Simulation summary

We ran HISS on hydrogen interstitial near the heterointerface of an amorphous HfO2 film on amorphous SiO2 (0.7 Å deep in the amorphous SiO2 measured from interface #2, number of bonds: 1 to O for charge +1 e, 1 to Hf for charge -1 e) (remark: one site in one model; a metastable level in HSE06; the H stays a proton, with its electrons on the stack's own atoms; its depth differs with its charge; the same calculation in HSE06 missed its lab check) and found that its trap energy E_T − E_V for the +1/0 transition, with respect to the a-HfO2 valence band is 5.98 eV and its trap energy E_T − E_V for the 0/-1 transition, with respect to the a-HfO2 valence band is 2.79 eV.